Simulation summary

crystal & symmetry & case & theory & energy relative to the R3m ordering with 25% unlike pairs [meV per atom] \\
\hline
rhombohedral AlGaP2 & R3m & R3m atomic arrangement with 38% mixed pairs & MACE-MPA-0 (machine-learned potential) & 1.122 \\
CuPt-ordered AsGa2P & R3m & R3m atomic arrangement with 50% mixed pairs & GGA-PBE & 0.123 \\